Calculated properties

Crystal; Symmetry; Theory; Remark; Bulk modulus [GPa]
Ta2WTiC4; Cmmm, orthorhombic; MACE-MPA-0 (machine-learned potential); -; 349
Ba2Cu3; R-3m; HSE06; -; 25
AgCuGa2Te2S2; C2, monoclinic; PET-MAD-S 1.6+D3(BJ) (machine-learned potential); -; 59
Ni3Au3Ag2; Fmm2, orthorhombic; PBEsol; -; 170
SrCaNCl; R3m, rhombohedral; PET-MAD-S 1.6 (machine-learned potential); -; 55
FrCs2I2Br; Cm, monoclinic; PET-MAD-S 1.6 (machine-learned potential); -; 8
barium fluosilicate; Fm-3m, cubic; N12; -; 49
Ta3Ir2In3; P-62m, hexagonal; PBEsol; -; 188
IrNiCuAl; F-43m, cubic; PBEsol; -; 218
ordered Ba0.25Sr0.75CaSb; Amm2, orthorhombic; PET-OMat-S (machine-learned potential); -; 31
Ba2FeSbO6; Fm-3m, cubic; PBEsol; not the ground state; 151
Mg2YNi2; I4/mmm, tetragonal; PBEsol; -; 78
Rb3O4F; I4/mmm, tetragonal; PBEsol; -; 24
V3Cu; Cmmm; PBEsol; -; 189
HgGaF4; P-1; HSE06+D3(BJ); -; 39
V5Sn; Cmmm, orthorhombic; PBEsol; -; 182